Calculated properties

The reaction [CH3O3S]* + HfCl4 → Cl* + [CH3O3S]HfCl3 at a full inhibitor layer of methanesulfonic acid (bound by MeSO3H + OH* → CH3SO3* + H2O; 3.4 per nm²), less one molecule per cell, on amorphous SiO2 with 4.1 OH per nm² (1.45 nm² cell, gas at 10 Pa) was studied in transition-state theory on rev-vdW-DF2//r²SCAN+rVV10 (remark: not checked against measurements; an unconfirmed saddle; one patch of a glass that a learned potential made; the separated products may be too high; the slab has a lower form; with estimated vibrations), where its log10 of the net rate per site in s⁻¹, ignoring competing reactions (150 °C) equals -3.1, its log10 of the net rate per site in s⁻¹, ignoring competing reactions (250 °C) equals -2.8 and its log10 of the net rate per site in s⁻¹, ignoring competing reactions (350 °C) equals -2.5.